Computed values

formula	space group	system	functional	remark	surface energy [J m-2]
Ni2PI	Cm	(010) surface, 5.6 Å film	SevenNet-0 (machine-learned potential)	-	0.56
xenotime-type scandium(III) phosphate	-	(110) slab, 7.0 Å film	PBE	doubtful: it includes the strain energy of another functional's geometry	0.73
barium monosilicide	Cmcm, No. 63	(100) slab, 12.3 Å film	r2SCAN	-	0.90
Li1 Sc1 Te4	P2_1/c, No. 14	(001) slab, 3.5 Å film	PET-OMAD-S (machine-learned potential)	-	0.37